Computed values

crystal  symmetry  system  theory  remark  result
PtAg$_{3}$ (010) surface  C2/m  7.1-Å-thick slab  BEEF-vdW  -  density of states within about 0.2 eV of the Fermi energy 0.273 states/eV per atom
MgCd$_{4}$SeTe$_{4}$  Cm  substitutional P impurity at the Te site (PTe) (site 3 of 4), 1 in every 12 substituted  PBEsol  -  substitution energy E$_{sub}$ 1.71 eV
Ti$_{3}$VC$_{3}$  Cmcm  neutral Ti self-interstitial ($\mathrm{Ti_{i}}$), relative to the pure elements, supercell of 28 atoms  r²SCAN+D3(BJ)  -  energy of formation 2.38 eV
Ta$_{3}$Nb$_{2}$C$_{5}$  Immm  neutral Ta vacancy defect (VTa) (site 1 of 2), 50-atom supercell  r2SCAN  -  density of states within about 0.4 eV of the Fermi energy 0.289 states/eV per atom
LuWN$_{3}$  C2/c  -  RS-DDH  -  calculated band gap 3.18 eV
LiAuBr2  R-3m  -  r2SCAN  -  mean atomic volume 26.1 Å³ per atom
NiIn$_{2}$Te$_{4}$  I$\bar{4}$  neutral Te on the In site (TeIn) (site 1 of 2), 35-atom supercell  EV93  -  density of states within about 0.4 eV of the Fermi energy 0.737 states/eV per atom
TiIrCoGe (100) surface  I$\bar{4}$m2  9.6-Å-thick slab  HISS  doubtful: it includes the strain energy of another functional's geometry  surface energy γ 2.88 J/m^2
Ba$_{3}$NiO$_{4}$  R$\bar{3}$c  substitutional Se impurity at the Ni site (SeNi), 1 in every 4 substituted  r²SCAN+rVV10  -  substitution energy E$_{sub}$ 1.03 eV
Bi$_{2}$SbTe  R$\bar{3}$m  -  HSE06  -  calculated band gap 0.00 eV
SnGe$_{2}$ (100) surface  I$\bar{4}$m2  H-terminated 4.2 Å slab  PBEsol  -  electron affinity 3.72 eV
Li$_{2}$BeSi  Imm2  -  PBEsol  -  incompressibility 66 GPa
Mg$_{4}$RhNi  P4/mmm  neutral Mg on the Rh site (MgRh), 24-atom supercell  PBEsol  -  density of states within about 0.4 eV of the Fermi energy 0.432 states/eV per atom
Y$_{4}$RuCu$_{3}$  -  thin (110)-oriented layer, thickness of about 7 Å, with substitution of the outermost Cu by Mn  HSE06  -  net magnetic moment μ 0.91 Bohr magnetons per atom
SrO$_{3}$ (100) surface  Aea2  11.7-Å-thick slab  optB88-vdW  doubtful: it includes the strain energy of another functional's geometry  surface energy γ 0.69 J/m^2
IrSi (100) surface  P2$_{1}$/c  12.6-Å-thick slab  r2SCAN  -  calculated band gap 0.00 eV
ZrIr$_{2}$Cu  P4/mmm  neutral Zr vacancy defect (VZr), 32-atom supercell  r²SCAN+SOC  -  density of states within about 0.4 eV of the Fermi energy 0.777 states/eV per atom
hexagonal perovskite Ba$_{3}$LaRu$_{2}$O$_{9}$  -  neutral Ag interstitial ($\mathrm{Ag_{i}}$), 30-atom supercell  r²SCAN+rVV10  -  net spin magnetic moment per cell 5 Bohr magnetons; maximum local spin moment 0.933 Bohr magnetons
Mo$_{2}$FeB$_{2}$  P4/mbm  substitutional Al impurity at the B site (AlB), 1 in every 12 substituted  PBEsol  -  density of states within about 0.4 eV of the Fermi energy 0.572 states/eV per atom; spin polarization near the Fermi level -22.65 %; net spin magnetic moment per cell 10.63 Bohr magnetons; maximum local spin moment 1.720 Bohr magnetons
Sn$_{4}$SbAs$_{2}$ (101) surface  I$\bar{4}$2m  10.5-Å-thick slab  r²SCAN+D3(BJ)  -  density of states within about 0.2 eV of the Fermi energy 0.486 states/eV per atom
ZrAg$_{4}$ (110) surface  I4/m  4.6-Å-thick slab  MACE-MPA-0 (machine-learned potential)  -  surface energy γ 0.91 J/m^2
ζ-Cu$_{10}$Sn$_{3}$  P6$_{3}$/m  substitutional Al impurity at the Sn site (AlSn), 1 in every 6 substituted  HISS  doubtful  density of states within about 0.4 eV of the Fermi energy 0.165 states/eV per atom
Ga4N2PAs  Cm  (010) surface, 3.5 Å film  HSE06  -  calculated band gap 3.19 eV
MnSnIn4S8  R3m  neutral In vacancy (6-fold site), 28-atom cell, from the pure elements  LDA  not the ground state; doubtful: it includes the strain energy of another functional's geometry  energy of formation 2.53 eV
AgCN$_{4}$H$_{4}$  P$\bar{1}$  neutral H vacancy defect (VH) (site 4 of 4), 40-atom supercell  HSE06+D3(BJ)  -  calculated largest E$_{g}$ near the Fermi energy 2.869 eV; calculated gap between the highest occupied and lowest unoccupied levels 2.869 eV; net spin magnetic moment per cell 1 Bohr magnetons
ScCuOS (11$\bar{2}$0) surface  R$\bar{3}$m  5.4-Å-thick slab  PBEsol  -  electron affinity 3.52 eV
AgAlSiTe$_{2}$Se$_{2}$  C2  -  r2SCAN  -  incompressibility 34 GPa
LaPdGeN (100) surface  P4/nmm  7.9-Å-thick slab  PBEsol  -  density of states within about 0.2 eV of the Fermi energy 0.513 states/eV per atom
Sr2Cu3Ga4Ge  P-4m2  In substituting for Ge, 1 in 4  r2SCAN  -  cell length a 4.264 Å; unit-cell parameter c 10.62 Å; average nearest-neighbor distance at the 4-coordinate dopant site 2.687 Å; volumetric strain based on volume per atom 1.066 %
BaSrMgS$_{2}$I$_{2}$  I4mm  -  PBEsol  -  mean atomic volume 29.6 Å³ per atom
Zr2WTi2C5  R3m  Hf substituting for Zr (site 1 of 2), 1 in 8  r²SCAN+SOC  -  density of states within about 0.4 eV of the Fermi energy 0.235 states/eV per atom
Y$_{4}$Au$_{3}$Zn (110) surface  P4/mmm  12.6-Å-thick slab  LDA  -  calculated band gap 0.00 eV